First-principles data

Crystal & Symmetry & Case & measured & Method & Computed energy gap [eV] \\
\hline
rhombohedral TlGaPAs & #160 & - & - & hybrid DFT (HSE06) & 0.00 \\
tetragonal TiTaWAg & #99 & - & - & hybrid DFT (HSE06) & 0.00 \\
CsTl2I3 & P-3m1 & - & - & DFT (r2SCAN) & 3.00 \\
tetragonal NiAgCu$_2$ & #99 & - & - & hybrid DFT (HSE06) & 0.00 \\
orthorhombic SrPb$_4$Se$_4$S & #71 & - & - & hybrid DFT (HSE06) & 1.39 \\
orthorhombic CsLiHgTe$_2$ & #67 & - & - & DFT-PBEsol & 1.62 \\
PtIr3Ge2Si2 & Amm2 & - & - & LAK & 0.00 \\
tetragonal CaCo$_2$SiSb & #107 & - & - & HISS & 0.00 \\
KInSTe & Cc & - & - & r2SCAN+SOC & 1.99 \\
monoclinic MoO$_3$ & #9 & - & MoO3 (Pnma): band gap 3.1 eV (n-type) & PBEsol+U & 1.85 \\
monoclinic Ca$_2$Si$_3$O$_8$ & #12 & on the lattice of Ca2Ge3O8 & - & HISS+SOC & 6.64 \\
TiNbVN3 & Cm & - & - & hybrid DFT (HSE06) & 0.00 \\